1. Mn4Si5O15 in P-1: HSE calculated energy band gap 2.47 eV
2. Ag1 Cs1 F5 Ni1 in Imma, no. 74: HSE calculated energy band gap 2.01 eV
3. Cs1 F1 Se1 Tl2 in P2_1/m, no. 11: r2SCAN+rVV10 calculated energy band gap 1.27 eV
4. Cl10 Cu3 Rb4 in I4/mmm, no. 139: HSE calculated energy band gap 0.00 eV